Calculated properties

Crystal & Symmetry & Case & Method & Largest shift of a host atom [Å] \\
\hline
tetragonal RbLaAu₄O₈ & I-4 & V(O)⁰ (site 2 of 2), 28-atom cell & DFT (PBEsol) & 0.433 \\
monoclinic TiNbMo₂ & C2/m & Cᵢ⁰, 32-atom cell & DFT (PBE) & 0.381 \\
orthorhombic HfGeTe₄ & Cmc2₁ & Geᵢ⁰, 36-atom cell & PBE+D3(BJ) & 0.241 \\
half-Heusler TiPtGe & F-43m & neutral Ti interstitial, 48-atom cell & DFT (PBEsol) & 0.102 \\
PbSi3O8 & C2 & neutral F interstitial, 24-atom cell & DFT (PBEsol) & 0.868 \\
cristobalite-type germanium dioxide & P4₁2₁2 & Fᵢ⁰, 24-atom cell & DFT (PBEsol) & 0.580 \\
monoclinic BiSb₃Se₃Te₃ & Cm & Teᵢ⁰, 30-atom cell & PBE+D3(BJ) & 1.458 \\
orthorhombic WMo₃Se₂Te₆ & Pmm2 & Hᵢ⁰, 24-atom cell & rev-vdW-DF2 & 0.070 \\
tetragonal Ag₆InSn & P4/mmm & Snᵢ⁰, 32-atom cell & DFT (PBE) & 0.664 \\
hexagonal CaFCl & P6₃/mmc & Hᵢ⁰, 24-atom cell & DFT (PBE) & 0.395 \\
trigonal titanium disulfide & P-3m1 & Oᵢ⁰, 27-atom cell & PBE+D3(BJ) & 0.781 \\
trigonal InGaAlSb₃ & P3m1 & Sbᵢ⁰, 24-atom cell & r2SCAN meta-GGA & 2.207 \\
cubic Pt₇Cu & Fm-3m & Nᵢ⁰, 32-atom cell & DFT (PBE) & 0.238 \\
trigonal tellurium & - & Hᵢ⁰, 27-atom cell & DFT (PBEsol) & 0.370 \\
wurtzite cadmium selenide & P6₃mc & Oᵢ⁰, 36-atom cell & DFT (PBEsol) & 0.908 \\
monoclinic potassium tetrachloroferrate(III) & P2₁/c & Oᵢ⁰, 24-atom cell & r2SCAN meta-GGA & 0.757 \\
monoclinic HfZrTi₂O₈ & Pm & Hᵢ⁰, 24-atom cell & DFT (PBEsol) & 0.147 \\
Al2S3 & R-3c & neutral Al interstitial, 30-atom cell & DFT (PBEsol) & 0.382 \\
trigonal TiSiC₂ & P3m1 & Cᵢ⁰, 36-atom cell & DFT (PBE) & 0.498 \\
Na6CdCl8 & Fm-3m & neutral Na interstitial, 30-atom cell & DFT (PBE) & 0.274 \\
rhombohedral LaAgO₂ & R-3m & V(O)⁰, 28-atom cell & DFT (PBE) & 0.411 \\
tetragonal BiYO₂Te & I4mm & Yᵢ⁰, 25-atom cell & DFT-LDA & 2.102 \\
monoclinic GeSi₂N₄ & Cc & Siᵢ⁰, 28-atom cell & DFT (PBE) & 0.798 \\
GeSi4 & Cm & neutral Cu interstitial, 30-atom cell & DFT (PBE) & 0.061 \\